Within phonons at Γ and the response to a field (r2SCAN+rVV10), Ga2GeTe2 [R3m] (temperature: 600, bands: hse06, carriers: electrons, doping: 19) is found to have a static permittivity entered in the AMSET transport calculation of 11.1 and an effective polar phonon energy of 24 meV.
rhombohedral KAg$_3$Sn$_4$Si$_6$As$_{12}$ [#160] (temperature: 300, bands: hse06, carriers: holes, doping: 19) was studied in phonons at Γ and the response to a field (r2SCAN+rVV10), where its static permittivity entered in the AMSET transport calculation equals 17.0 and its effective polar phonon energy equals 14 meV.